PBE run on Al3BAs4 [R3m], neutral Al vacancy (site 3 of 3), 32-atom cell (remark: doubtful) finished: net spin moment of the cell = 0.201 μB, largest spin moment on one atom = 0.028 μB